Rh4 cluster adsorbed on monolayer MoTe2, no reaction with the surface
functional: rev-vdW-DF2
remark: the same calculation in r2SCAN+rVV10 missed its lab check; the flat form isn't level
energy of the heaped or upright form less the flat-lying form: 0.00 eV